Simulation summary

CoZn3S4 (I-42m) was studied in DFT (r2SCAN), where its bulk elastic modulus equals 78 GPa. Bi2Se2S (Pnma) was studied in HSE06+D3, where its computed minimum direct energy gap equals 1.42 eV, its D_calc equals 7.95 g/cm^3 and its E_compound − E_competing phases equals -2 meV/atom. Within perturbation theory (r²SCAN), chalcopyrite SnMgSb2 (temperature: 600, bands: hse06, carriers: holes, doping: 19) is found to have an electronic relative permittivity εel provided to AMSET of 11.9. Within DFT (r2SCAN), Au3Ag2Rb (P6/mmm) is found to have a formation energy per atom of -0.16 eV atom⁻¹. Within DFT (r2SCAN), Ti8N7 (Fm-3m) is found to have a D_calc of 5.29 g/cm^3, an E_compound − E_competing phases of 18 meV/atom, an atomisation energy per atom of 6.59 eV atom⁻¹ and a total density of states (TDOS) at EF of 0.64 per eV per atom. Within DFT (PBEsol), Sn2Pb3 (Cmcm) is found to have a rigidity modulus of 9 GPa and a Young's modulus of 25 GPa. Within DFT (PBEsol), the (104) surface of Os4GaSi3 (P4/mmm) is found to have a surface energy per unit area of 2.11 J m⁻². Within r²SCAN+rVV10, Ca2HBr2F (P-4m2) is found to have a magnetic moment of 0.00 Bohr magnetons per atom. Within r²SCAN+rVV10, CoTe (cobalt(II) telluride) (F-43m) is found to have a magnetic moment of 0.00 Bohr magnetons per atom. Pd4LiO5 (Pmmm) was studied in DFT (r2SCAN), where its D_calc equals 7.19 g/cm^3, its atomisation energy per atom equals 4.07 eV atom⁻¹ and its total density of states (TDOS) at EF equals 0.284 per eV per atom. WTa (Fd-3m) was studied in DFT (r2SCAN), where its D_calc equals 18.07 g/cm^3, its E_compound − E_competing phases equals 39 meV/atom, its atomisation energy per atom equals 8.03 eV atom⁻¹ and its total density of states (TDOS) at EF equals 0.73 per eV per atom. Within r²SCAN+rVV10, ordered BeTe0.25Se0.75 (P-43m) (temperature: 300) is found to have a κL along c at 300 K (r2SCAN-BTE) of 49.59 W/m·K. ScAu2LuSe4 (P21/c) was studied in r²SCANh, where its computed minimum direct energy gap equals 2.32 eV and its D_calc equals 7.84 g/cm^3. Within r²SCAN+rVV10, the Sn3TeS5(001) surface (I212121) is found to have a surface energy per unit area of 0.35 J m⁻². Within DFT (r2SCAN), the MoW2B6(110) surface (Cmcm) is found to have a surface energy per unit area of 3.44 J m⁻². Within B3LYP, ZnCN2 (zinc cyanamide) (I-4m2) is found to have a magnetic moment of 0.00 Bohr magnetons per atom. Within DFT (r2SCAN), Fe16Mn4Zr3Y (P-43m) is found to have a volume per atom of 14.1 Å³/atom. Within DFT (r2SCAN), BeMgSiO4 (Cmcm) is found to have a magnetic moment of 0.00 Bohr magnetons per atom. FeHfSb (F-43m) was studied in DFT (r2SCAN), where its magnetic moment equals 0.33 Bohr magnetons per atom. Within DFT (r2SCAN), Ir4YbGe2P10 (C2/m) is found to have a D_calc of 8.53 g/cm^3 and an atomisation energy per atom of 4.99 eV atom⁻¹. Within DFT (r2SCAN), the Ti5Zr3Bi8O28(101) surface (P1) is found to have a surface energy per unit area of 0.88 J m⁻². Tl2ZnSiTe4 (I-42m) was studied in hybrid DFT (HSE06), where its formation energy per atom equals -0.36 eV atom⁻¹. double perovskite MgLa2GeO6 was studied in DFT (r2SCAN), where its phononic thermal conductivity κph parallel to the crystallographic a axis at 300 K from the BTE at the r2SCAN level equals 2.63 W/m·K, its κL along b at 300 K (r2SCAN, phonon BTE) equals 2.63 W/m·K, its κL along c at 300 K (r2SCAN-BTE) equals 3.69 W/m·K, its thermal-conductivity-weighted median phonon mean free path at 300 K from r2SCAN BTE calculations equals 5.7 nm, its isotopically pure average lattice thermal conductivity at 300 K (r2SCAN, BTE) equals 3.01 W/m·K and its relative weight of four-phonon processes in the scattering of heat-conducting phonons at 300 K (r2SCAN Boltzmann transport) equals 15.5 %. Mg2Li2S3 (P63/mmc) was studied in MPB, on r²SCAN with the gap of HSE06, where its shortest wavelength with anomalous dispersion in a waveguide equals 629 nm.